[transition-state theory on HSE06-D3(BJ)//r2SCAN+rVV10 with a CCSD(T) cluster correction] Si(110), with one H on each top Si atom, etch step (*Si)(*SiH)2SiF + HF(g) → (*Si)(*SiH)SiF2 + *SiH2 (HF breaking the Si-Si chain bond), 1.25 nm² cell (remark: r2SCAN+rVV10 missed its lab check on barriers): log10 of the elementary-step rate per free surface site in s⁻¹ from the gas at p = 1 Torr and T = 25 °C = -28.8, log10 of the elementary-step rate per free surface site in s⁻¹ from the gas at p = 1 Torr and T = 250 °C = -15.1, log10 of the elementary-step rate per free surface site in s⁻¹ from the gas at p = 1 Torr and T = 600 °C = -7.8, log10(k/s⁻¹) for barrier crossing from the adsorbed state at 25 °C = -23.1, log10(k/s⁻¹) for barrier crossing from the adsorbed state at 250 °C = -8.1